DFT results

r2SCAN+rVV10 run on NpH2Br6 (Pnnm) finished: average QTAIM atomic volume of Np = 19.8 Å3, average QTAIM atomic volume of H = 3.7 Å3, average QTAIM atomic volume of Br = 37.3 Å3
r2SCAN+rVV10 run on C11H13NO3 (P2_1) finished: average QTAIM atomic volume of C = 9.9 Å3, average QTAIM atomic volume of H = 6.4 Å3, average QTAIM atomic volume of O = 16.2 Å3, average QTAIM atomic volume of N = 9.3 Å3
r2SCAN+rVV10 run on Cl6CsHoSn (P312) finished: average QTAIM atomic volume of Cs = 39.8 Å3, average QTAIM atomic volume of Ho = 14.7 Å3, average QTAIM atomic volume of Sn = 22.4 Å3, average QTAIM atomic volume of Cl = 35.8 Å3
r2SCAN meta-GGA run on Cs2F12Ga3K (R-3m) finished: average QTAIM atomic volume of Cs = 36.7 Å3, average QTAIM atomic volume of K = 18.8 Å3, average QTAIM atomic volume of Ga = 6.5 Å3, average QTAIM atomic volume of F = 15.0 Å3
r2SCAN+U+rVV10 run on Cl8CsCu2Pt (R-3) finished: average QTAIM atomic volume of Cs = 36.3 Å3, average QTAIM atomic volume of Cu = 13.4 Å3, average QTAIM atomic volume of Pt = 14.5 Å3, average QTAIM atomic volume of Cl = 27.1 Å3
r2SCAN meta-GGA run on CuMg6Pd5 (Immm) finished: average QTAIM atomic volume of Mg = 5.6 Å3, average QTAIM atomic volume of Pd = 26.5 Å3, average QTAIM atomic volume of Cu = 21.7 Å3
r2SCAN meta-GGA run on KNaO7P2Zn (P2_1/c) finished: average QTAIM atomic volume of K = 21.5 Å3, average QTAIM atomic volume of Na = 8.3 Å3, average QTAIM atomic volume of Zn = 10.8 Å3, average QTAIM atomic volume of P = 2.9 Å3, average QTAIM atomic volume of O = 17.5 Å3
r2SCAN meta-GGA run on CsO8S2Y (P-3) finished: average QTAIM atomic volume of Cs = 36.8 Å3, average QTAIM atomic volume of Y = 12.6 Å3, average QTAIM atomic volume of S = 3.5 Å3, average QTAIM atomic volume of O = 17.8 Å3
r2SCAN+rVV10 run on Br6CuI2Tl (P-1) finished: average QTAIM atomic volume of Tl = 25.5 Å3, average QTAIM atomic volume of Cu = 13.0 Å3, average QTAIM atomic volume of I = 37.1 Å3, average QTAIM atomic volume of Br = 33.4 Å3
r2SCAN meta-GGA run on Ca2Au3Ga5 (Cmc21) finished: average QTAIM atomic volume of Ca = 13.3 Å3, average QTAIM atomic volume of Au = 26.3 Å3, average QTAIM atomic volume of Ga = 17.5 Å3
r2SCAN+rVV10 run on BrMoSeTe3 (P-1) finished: average QTAIM atomic volume of Mo = 14.5 Å3, average QTAIM atomic volume of Te = 32.6 Å3, average QTAIM atomic volume of Se = 29.2 Å3, average QTAIM atomic volume of Br = 34.3 Å3
r2SCAN meta-GGA run on B2LaRu2 (I4/mmm) finished: average QTAIM atomic volume of La = 21.8 Å3, average QTAIM atomic volume of Ru = 17.8 Å3, average QTAIM atomic volume of B = 11.5 Å3
r2SCAN meta-GGA run on PtAu2Sn2Ge2 (C2/m) finished: average QTAIM atomic volume of Pt = 22.2 Å3, average QTAIM atomic volume of Au = 23.3 Å3, average QTAIM atomic volume of Sn = 20.1 Å3, average QTAIM atomic volume of Ge = 17.9 Å3
r2SCAN+U run on F6KRb2V (C2/m) finished: average QTAIM atomic volume of Rb = 26.3 Å3, average QTAIM atomic volume of K = 17.8 Å3, average QTAIM atomic volume of V = 7.7 Å3, average QTAIM atomic volume of F = 16.0 Å3
r2SCAN meta-GGA run on AlSn2Ti8 (C2/m) finished: average QTAIM atomic volume of Ti = 15.0 Å3, average QTAIM atomic volume of Al = 20.4 Å3, average QTAIM atomic volume of Sn = 28.1 Å3
r2SCAN meta-GGA run on Ba3Ru2Sn7 (Cmmm) finished: average QTAIM atomic volume of Ba = 27.0 Å3, average QTAIM atomic volume of Ru = 23.9 Å3, average QTAIM atomic volume of Sn = 30.8 Å3